DFT results

When B trapped at a vacancy of C in WC (space group P-6m2) (B next to 6 W and 2 C) is calculated with r2SCAN, the B LVM energy (lowest of 3 modes, fixed host) is 83 meV, the B vibrational energy ħω (middle of three modes, frozen host lattice) is 83 meV and the highest of the three localised-mode energies of boron (frozen host) is 93 meV.